{"compound": "La3Bi2Te", "space_group": "Immm, #71", "method": "r²SCAN", "shear modulus [GPa]": 30, "Young's modulus [GPa]": 75}
{"compound": "LaMn2Si2", "space_group": "I4/mmm", "system": "(001) surface", "method": "the study of adsorption in BEEF-vdW (on RPBE's structures)", "spread of the adsorption energy of O over BEEF-vdW's ensemble [eV]": 0.33, "spread of the adsorption energy of N over BEEF-vdW's ensemble [eV]": 0.31, "spread of the adsorption energy of N less that of O over BEEF-vdW's ensemble [eV]": 0.22}
{"compound": "Sr2Pd10H", "space_group": "Cmm2, #35", "method": "r²SCAN", "shear modulus [GPa]": 45, "Young's modulus [GPa]": 119}
{"compound": "Sr2CaO3", "space_group": "P-3m1, #164", "system": "spin polarisation off", "method": "r²SCAN", "theoretical band gap [eV]": 3.85}
{"compound": "Hg5I2", "space_group": "C2/m, #12", "method": "r²SCAN", "density [g/cm³]": 8.93, "energy above competing phases [meV/atom]": 9, "cohesive energy [eV/atom]": 0.85}
{"compound": "hexagonal CdTe", "system": "silicon incorporated on the tellurium sublattice", "method": "r²SCAN+rVV10, against HSE06's band edges", "defect's donor level, below the conduction-band bottom [eV]": 1.30, "defect's acceptor level, above the valence-band top [eV]": 0.60, "defect's deepest level, from the nearer band edge [eV]": 0.60}
{"compound": "Bi2In2Se5", "space_group": "P-3m1", "system": "(0001) surface", "method": "r²SCAN+rVV10", "surface energy [J/m2]": 0.15}
{"compound": "Sc2CoSi2", "space_group": "C2/m, #12", "method": "r²SCAN", "remark": "the magnetic order is undecided", "net moment [μB/atom]": 0.09}
{"compound": "TiPdCu2", "space_group": "Pmmn, #59", "system": "(010)-oriented surface", "method": "r²SCAN", "work function [eV]": 4.53}
{"compound": "Zr4GaN2", "space_group": "P63/mmc", "method": "r²SCAN", "energy of formation [eV/atom]": -1.30}
{"compound": "MgAl(HPO4)(PO4)·2H2O", "space_group": "P2_1, #4", "method": "r²SCAN", "net moment [μB/atom]": 0.00}
{"compound": "PbBi3S6", "space_group": "Cmc2_1, #36", "system": "(201)-oriented surface", "method": "r²SCAN+rVV10", "surface energy [J/m2]": 0.30}